hydroxyl-terminated α-Al2O3(0001) (15.3 μ-OH/nm²), band of the bend of OH bonded to two Al (one mode per cell) at the reacting site after the step O-MoF5* + H2O → O-MoF4(OH)* + HF (earlier: MoF6 binds at O-H and loses F as HF), 1.4 nm² per periodic cell by r2SCAN+rVV10 (remark: such values missed their lab check in r2SCAN+rVV10; the product may have lower forms; less sure, as it couples to atoms that were held) → band position (harmonic approximation) 943 cm⁻¹, harmonic frequency ω of the deuterated analog (D for H) 732 cm⁻¹
Si-I, defect pair of zinc on a lattice site and fluorine in an interstitial position, charge 0, Cs symmetry, local vibrational mode: the only one, mainly a stretch of Si-F by HSE06 at r2SCAN's lattice → vibrational wavenumber in the harmonic approximation using a cell with 64 sites and a single k point 760 cm⁻¹
a-SiO2 (4.1 OH/nm²), band of the wag of CH2 bonded to two C (one mode per cell) at the reacting site after the step O-H* + Si(nPr)Cl3 → O-Si(nPr)Cl2* + HCl, 1.5 nm² per periodic cell by DFT (PBEsol) (remark: such values missed their lab check in r2SCAN+rVV10; one small patch, and a learned potential made the glass; the product may have lower forms) → band position (harmonic approximation) 1303 cm⁻¹
hexagonal GaN, defect pair of substitutional zinc on the gallium site and hydrogen in an interstitial position, charge 0, C3v symmetry, local vibrational mode: the 2nd highest of 3, 2-fold degenerate by r2SCAN meta-GGA (remark: may lie within the host's longitudinal optical band) → harmonic wavenumber ν̃ 753 cm⁻¹
anatase TiO2 [I41/amd, No. 141], defect pair of substitutional aluminum on the titanium site and hydrogen in an interstitial position, charge 0, C1 symmetry, local vibrational mode: the highest of 2, mainly a stretch of O-H by HSE06 at r2SCAN's lattice → harmonic wavenumber ν̃ 3643 cm⁻¹
β-Si3N4, defect pair of substitutional phosphorus on the silicon site and substitutional titanium on the silicon site, charge 0, C1 symmetry, local vibrational mode: the only one, mainly a stretch of N-P by RPBE at r2SCAN's lattice (remark: may lie within the host's longitudinal optical band) → harmonic wavenumber ν̃ 1147 cm⁻¹
(110)-oriented germanium with hydrogen surface termination outside the reaction site, band of the Si-H stretch of SiH3 bonded to Ge (one mode per cell) at the reacting site before the step SiH3* → SiH* + H2(g) (at two bonded surface atoms (Ge-SiH3 and Ge-H)), 1.4 nm² per periodic cell by r2SCAN+rVV10 → band position (harmonic approximation) 2240 cm⁻¹, anharmonic wavenumber estimated from a Morse potential 2163 cm⁻¹, harmonic frequency ω of the deuterated analog (D for H) 1616 cm⁻¹
m-HfO2, defect pair of substitutional aluminum on the hafnium site and substitutional nitrogen on the oxygen site, charge +3, at a 3-fold site of O, C1 symmetry, local vibrational mode: the highest of 2, mainly a stretch of O-N by PBEsol at r2SCAN's lattice (remark: its lab check passed, but had no case like this) → harmonic wavenumber ν̃ 1225 cm⁻¹
hydroxyl-terminated wurtzite-type ZnO(10-10) with 3.0 terminal and 3.0 bridged OH per nm² plus 3.0 coadsorbed H2O per nm², band of the symmetric O-H stretch of hydrogen-bonded OH2 bonded to Zn (4 modes per cell), 1.3 nm² per periodic cell by rev-vdW-DF2 (remark: such values missed their lab check in r2SCAN+rVV10) → intensity-weighted band center in the harmonic approximation 2923 cm⁻¹
gaseous Au(OH)⁻, doublet, anion of: hydroxogold by ωB97X-D3(BJ) → harmonic frequency 1 of 3 (lowest to highest) 405 cm⁻¹, harmonic frequency 2 of 3 (lowest to highest) 735 cm⁻¹, harmonic frequency 3 of 3 (lowest to highest) 3837 cm⁻¹
hydroxyl-covered monoclinic ZrO2(-111) with 4.5 bridged OH groups per nm², gain peak (mostly the umbrella of CH3 bonded to Si) in the infrared difference spectrum (after less before, reacting groups only, field normal to the surface, 20 cm-1 line width) of the step O-H* + SiMe3(NMe2) → O-SiMe3* + HNMe2, 1.3 nm² per periodic cell by r2SCAN+rVV10 (remark: such values missed their lab check in r2SCAN+rVV10; the product may have lower forms) → band position (harmonic approximation) 1274 cm⁻¹
zincblende Si0.5Ge0.5 [F-43m, No. 216], carbon in an interstitial position, an ordered alloy, charge -1, Cs symmetry, local vibrational mode: the 2nd highest of 3, mainly a stretch of Ge-C by PBEsol at r2SCAN's lattice → vibrational wavenumber in the harmonic approximation using a cell with 64 sites and a single k point 698 cm⁻¹
gaseous MoH2Cl⁻, quintet, anion of: chlorodihydridomolybdenum by ωB97X-D3(BJ) → harmonic frequency 1 of 6 (lowest to highest) 184 cm⁻¹, harmonic frequency 2 of 6 (lowest to highest) 280 cm⁻¹, harmonic frequency 3 of 6 (lowest to highest) 303 cm⁻¹, harmonic frequency 4 of 6 (lowest to highest) 566 cm⁻¹, harmonic frequency 5 of 6 (lowest to highest) 1606 cm⁻¹, harmonic frequency 6 of 6 (lowest to highest) 1679 cm⁻¹
gaseous CHBr2⁻, singlet, anion of: dibromomethyl radical by ωB97X-D3(BJ) → harmonic frequency 1 of 6 (lowest to highest) 149 cm⁻¹, harmonic frequency 2 of 6 (lowest to highest) 460 cm⁻¹, harmonic frequency 3 of 6 (lowest to highest) 473 cm⁻¹, harmonic frequency 4 of 6 (lowest to highest) 996 cm⁻¹, harmonic frequency 5 of 6 (lowest to highest) 1172 cm⁻¹, harmonic frequency 6 of 6 (lowest to highest) 3003 cm⁻¹
InGaZnO4 [P2/m, No. 10], defect pair of antisite gallium on the zinc sublattice and an oxygen self-interstitial, Ga and Zn ordered in rows, charge -1, C1 symmetry, further mode above the host's phonon bands: the only one, largest on an O with 2 Ga and 1 Zn as neighbours by r2SCAN meta-GGA (remark: further local modes may be missing) → harmonic wavenumber ν̃ 848 cm⁻¹
zincblende GaAs, oxygen in an interstitial position, charge 0, C1 symmetry, local vibrational mode: the highest of 2, an asymmetric As-O-Ga stretch by PBEsol at r2SCAN's lattice → vibrational wavenumber in the harmonic approximation using a cell with 64 sites and a single k point 789 cm⁻¹